Simulation summary

We ran DFT (r2SCAN) on ZrRuAl5 (P4/mmm, #123) and found that its second-order elastic constant C11 is 233 GPa, its second-order elastic constant C12 is 48.1 GPa, its second-order elastic constant C13 is 72.9 GPa, its second-order elastic constant C33 is 240 GPa, its second-order elastic constant C44 is 81.5 GPa and its second-order elastic constant C66 is 61.0 GPa.
When Li(O2)4 (R-3m, #166) is calculated with DFT (r2SCAN), the second-order elastic constant C11 is 31.6 GPa, the second-order elastic constant C12 is 11.8 GPa, the second-order elastic constant C13 is 9.5 GPa, the second-order elastic constant C33 is 52.4 GPa, the second-order elastic constant C44 is 9.8 GPa and the second-order elastic constant C14 is -0.3 GPa.
We ran DFT (r2SCAN) on LiPt2 (Fd-3m, #227) and found that its second-order elastic constant C11 is 216 GPa, its second-order elastic constant C12 is 117 GPa and its second-order elastic constant C44 is 99.2 GPa.
When Sr8GaAl2 (C2/m, #12) is calculated with DFT (r2SCAN), the second-order elastic constant C46 is 0.8 GPa.